{"formula": "monoclinic WMoTe4", "sg": "P21/m", "xc": "PBE+D3(BJ)", "lattice constant a [Å]": 6.302, "lattice constant b [Å]": 3.482, "lattice constant c [Å]": 13.40}
{"formula": "trigonal Ga2SeS", "sg": "P-3m1", "xc": "PBE+D3(BJ)", "lattice constant a [Å]": 3.692, "lattice constant c [Å]": 31.40}